YNiGe3 (Cmmm); DFT (r2SCAN); shear modulus 69 GPa; Young's modulus 170 GPa
rhombohedral GaCdSbSe (R3m, rhombohedral); r2SCAN+rVV10; density 5.59 g/cm³; cohesive energy 2.92 eV/atom
orthorhombic Y2TiO5 (Pnma), neutral Y vacancy; DFT (r2SCAN); change of the net moment by a vacancy 1 μB
Ba2Sr(AsO4)2 (R-3m); DFT (r2SCAN); theoretical band gap 5.15 eV